Calculated properties

Calculations on K2InBiO (space group P21/m) with r²SCAN+rVV10 yield a computed smallest direct gap of 0.54 eV and a computed band-gap energy (incl. SOC) of 0.29 eV.

With HSE06, we obtain for GaRbGeSe3 (space group Cmcm) a computed smallest direct gap of 1.39 eV and a computed band-gap energy (incl. SOC) of 1.00 eV.